Calculated properties

Crystal, Symmetry, System, Functional, Remark, Result, expt.
Ir, Fm-3m, "triangular 6-atom Ir island on the (111) surface, unreconstructed, monolayer-high, unfaulted stacking, 6×6 supercell, A-type step edges (square microfacets)", DFT-PBEsol, -, WF 5.26 eV, -
TiN, Fm-3m, "(553) surface, unreconstructed, vicinal to Ti-ended (111), second lowest-energy edge termination in PBEsol at midway chemical potentials, whose least coordinated atom is Ti with 2 neighbours, with 0.33 fewer N atoms per period than the crystal and its terraces would have", DFT-PBEsol, not checked against measurements, WF 4.14 eV, TiN (Fm-3m): work function 3.74 eV (approximate value)
Pt(111) with 0.25 ML of adsorbed S, -, -, RPBE, the added element's arrangement is assumed, WF 4.98 eV, -
Cu, Fm-3m, "cleavage through a sheet of Si on Cu sites in the (100) plane, Γ_Si = 3.92 nm⁻² (1 per 4 primitive 2D cells), cell charge q = 0, cut between atomic planes spaced by 1.79 Å, post-cleavage state with Si on the geometry-optimized surface", DFT-r2SCAN, -, WF (of the face with Si) 4.55 eV, -
Al(111) with Au in a quarter of its top layer, -, -, r²SCAN+rVV10, the added element's arrangement is assumed, WF 4.14 eV, -
Co, Fm-3m, "(132) surface, unreconstructed (111) vicinal", r²SCAN+rVV10 on rescaled PBEsol geometries, not checked against measurements, WF 4.58 eV, "Co (fcc, Fm-3m): work function 5 eV"